Simulation summary

Calculations on orthorhombic La$_{2}$Ni$_{4}$RhB$_{4}$ (space group Fmmm) with AM05 yield a calculated band-gap energy of 0.0 eV.
With HSE06, we obtain for Ga2Al3As4Sb (space group Imm2) a calculated band-gap energy of 1.6 eV.
Calculations on tetragonal Cd$_{2}$GeSiN$_{4}$ (space group I$\bar{4}$2m) (biaxially strained by +1.5% in the (001) plane) with mBJ yield a m$_{e}$* of 0.23 m₀.
Calculations on trigonal PbBi$_{2}$O$_{6}$ (space group P$\bar{3}$1m) with WC (remark: doubtful: the gap is so narrow that the bands may be inverted) yield a m$_{e}$* of 0.42 m₀.